Crystal & Symmetry & Case & Method & Adsorption energy of OH by r2SCAN [eV] \\
\hline
Er$_3$SbTe$_2$ (0 1 0) & No. 71 & slab: large & DFT-r2SCAN & -1.77 \\